the reaction ZrCpCl2* → ZrCl2* + (Cp)* on Si-terminated ZrSi2(021) (axes c < a < b); rev-vdW-DF2 (remark: close to its periodic image, so may depend on the cell's size; the barrier may be too low, as DFT didn't follow the whole path; a much lower path may exist); Zr-C distance in the transition state (breaking bond) 3.27 Å; magnitude of the transition state's imaginary frequency (rigid slab) 28 cm-1; net Bader charge on the adsorbate in the transition state -0.15 e; zero-point correction to the forward barrier -0.06 eV